{"compound": "ordered Sb2S1.5Te1.5", "system": "sheet", "method": "RPBE", "remark": "doubtful", "IP [eV]": 5.70}
{"compound": "K2PdC2 (potassium palladium carbide)", "space_group": "P-3m1", "system": "(11-20) face, film thickness 10.4 Å", "method": "HSE06@PBE", "IP [eV]": 3.52}
{"compound": "In2S3 (indium sulfide)", "space_group": "R-3c", "system": "(0001) face, film thickness 11.9 Å", "method": "DFT (PBEsol)", "IP [eV]": 6.64}
{"compound": "scheelite-type AgReO4(001) surface", "system": "film thickness 14.5 Å", "method": "PW91", "IP [eV]": 7.41}
{"compound": "Sc5AlN6", "space_group": "C2/m", "system": "(100) surface, 14.2 Å film", "method": "DFT (PBE)", "IP [eV]": 3.15}
{"compound": "scotlandite (PbSO3)", "system": "(010) face, film thickness 5.4 Å", "method": "DFT (PBE)", "IP [eV]": 6.27}
{"compound": "Pt4SeS3Te4", "system": "sheet", "method": "HSE06@PBE", "remark": "doubtful", "IP [eV]": 6.35}
{"compound": "In2AlP3 (indium aluminum phosphide)", "space_group": "Imm2", "system": "(010) face, film thickness 18.2 Å", "method": "DFT (PBEsol)", "IP [eV]": 5.28}
{"compound": "4H-Ge(10-10) surface", "system": "d_slab = 3.5 Å, hydrogen termination", "method": "r2SCAN+D3(BJ)", "IP [eV]": 4.99}
{"compound": "ordered AlTe0.5Se0.5", "space_group": "R3m", "system": "sheet, 3-layer-thick film", "method": "HSE06@PBE", "remark": "doubtful", "IP [eV]": 5.65}
{"compound": "LiGaTe2 (lithium gallium telluride)", "system": "(11-20) film, with a thickness of about 11 Å, orientation given in the ordered crystal's own axes", "method": "DFT (PBE)", "IP [eV]": 5.20}
{"compound": "ordered Ge0.5Si0.5O2(010) surface", "space_group": "Cmmm", "system": "film thickness 6.2 Å", "method": "vdW-DF-cx", "IP [eV]": 8.00}
{"compound": "β-Ga2O3(100) surface", "space_group": "C2/m", "system": "film thickness 18.2 Å", "method": "DFT (PBE)", "IP [eV]": 7.03}
{"compound": "Sb2Te3", "space_group": "R-3m", "system": "sheet, 2-layer-thick film", "method": "PBEsol+D3(BJ)", "IP [eV]": 4.59}
{"compound": "KYF4 (potassium yttrium fluoride)", "space_group": "R-3m", "system": "(11-20) face, film thickness 8.1 Å", "method": "DFT-LDA", "IP [eV]": 7.95}
{"compound": "ordered Ga0.5Al0.5N", "system": "(110) film, slab thickness ca. 8 Å, Miller indices {100} referred to the underlying cubic lattice", "method": "r2SCAN meta-GGA", "IP [eV]": 4.44}
{"compound": "ordered Ge0.25Si0.75(100) surface", "space_group": "P2/m", "system": "d_slab = 12.8 Å, hydrogen termination", "method": "HSE06@PBE", "IP [eV]": 5.01}
{"compound": "O3-NaCoO2", "space_group": "R-3m", "system": "(11-20) surface, 5.8 Å film", "method": "HSE06 hybrid DFT", "IP [eV]": 4.94}
{"compound": "diamond cubic Si", "space_group": "Fd-3m", "system": "(110) surface, 13.6 Å film, hydrogen-capped", "method": "DFT (PBEsol)", "IP [eV]": 4.63}
{"compound": "ordered Hf0.5Zr0.5O2(100) surface", "space_group": "Cmmm", "system": "film thickness 10.2 Å", "method": "r2SCAN meta-GGA", "IP [eV]": 7.27}
{"compound": "ordered MoS0.5Se1.5", "space_group": "Pmn2_1", "system": "sheet, 1 layer thick", "method": "DFT (PBEsol)", "remark": "doubtful", "IP [eV]": 5.69}
{"compound": "HfPtS4", "space_group": "P2/m", "system": "sheet, 2 layers", "method": "DFT (PBEsol)", "IP [eV]": 6.11}
{"compound": "CaZnBiF (calcium zinc bismuth fluoride)", "space_group": "P4/nmm", "system": "(100) face, film thickness 4.2 Å", "method": "DFT (PBEsol)", "IP [eV]": 3.06}
{"compound": "ZrPtS2Se2", "system": "I_S center (next to 1 Pt and 2 Zr) in a sheet, 12.5% I doping", "method": "DFT (PBEsol)", "remark": "doubtful", "IP [eV]": 5.42}